lead(II) selenate (PbSeO4) (C2/c)
functional: SevenNet-l3i5 (machine-learned potential)
remark: without LO-TO splitting
highest phonon wavenumber at q = 0 (without LO–TO splitting): 855 cm⁻¹

Pb5SnS3Se3 (Cm)
functional: PBE
lowest optical-branch frequency at the BZ center (negative for an imaginary mode): 12.28 cm⁻¹

In3GaAsSb3 (Pmm2)
functional: AM05
average volume per atom: 32 Å^3/atom

ScBiAl2O6 (P-3m1)
functional: MACE-MPA-0 (machine-learned potential)
lowest optical-branch frequency at the BZ center (negative for an imaginary mode): 83.54 cm⁻¹

NbO2 (C2/m), -4.5% uniaxial strain along [001], other dimensions held
functional: PBE
strain energy E_s: 22.02 meV atom⁻¹
axial stress under uniaxial loading (tensile positive): -11.79 GPa

Be2BiCl (P3m1)
functional: RPBE+D3
computed energy band gap: 0.0 eV

rhombohedral perovskite cesium triiodogermanate, (11-20)-plane biaxial strain: +1%
functional: r2SCAN
lowest optical-branch frequency at the BZ center (negative for an imaginary mode): 15.69 cm⁻¹
one-third of the trace of the high-frequency dielectric tensor: 5.087
directionally averaged long-wavelength refractive index: 2.255

Co2Pd2SiGe (P3m1), -2.25% [0001] uniaxial strain
functional: PBEsol
density of states N(E) averaged over approximately E_F ± 0.2 eV: 0.676 states/eV per atom
strain energy E_s: 2.140 meV atom⁻¹
axial stress under uniaxial loading (tensile positive): -2.318 GPa